DFT results

| crystal | space group | functional | result | measured |
|---|---|---|---|---|
| CuGaS2 (copper gallium sulfide) | Pna2_1, #33 | PBE | ρ_calc 4.27 g/cc; energy above the convex hull of competing phases 7 meV/atom; cohesive energy (E_coh) 3.65 eV atom⁻¹ | CuGaS2 (gallite, I-42d): density = 4.35 g/cm³ (calculated from X-ray cell) |
| TiCrSbO6 | P4_2nm, #102 | r2SCAN+U | ρ_calc 5.47 g/cc; energy above the convex hull of competing phases 2 meV/atom | - |